Q: What does PBEsol give for the (100) surface of Pb3Sn2SeTe4 (space group Imm2) (4.5 Å film)?
A: The computed band gap E_g is 0.75 eV.

Task: estimate the HSE06 result for the (101) surface of Ni4AgAl5 (space group P4/mmm) (11.3 Å film).
Answer: computed band gap E_g 0.00 eV

Q: What does PBEsol give for the (110) surface of Cu2HgGeS2Se2 (space group Fmm2) (11.2 Å film)?
A: The computed band gap E_g is 0.00 eV.

Q: What does HSE06 give for the (010) surface of K2CdSbH (space group P21/m) (7.2 Å film)?
A: The computed band gap E_g is 1.84 eV.